We ran PET-OMat-S (machine-learned potential) on RuCoAl2 (Fm-3m) and found that its formation energy is -0.63 eV/atom.
When a neutral Ga-on-In antisite in Cd2In3GaO8 (R-3m) (28-atom cell, from the pure elements) is calculated with MACE-MPA-0 (machine-learned potential), the energy of formation is -0.46 eV.
We ran DFT-PBEsol on Zn2CdHgSe4 (P-42m) and found that its directionally averaged hole effective mass (harmonic mean) is 0.114 m₀, its GH is 17.66 GPa, its Hill Young's modulus EH is 48.64 GPa, its highest Γ-point phonon frequency of the simulation cell is 232.5 cm-1, its Poisson's ratio (Voigt–Reuss–Hill average) is 0.377 and its longitudinal sound velocity vl (polycrystalline) is 3.780 km/s.
We ran DFT-PBE on Mg4Sn3SiN8 (R3m) and found that its mean atomic volume is 13.6 Å3/atom.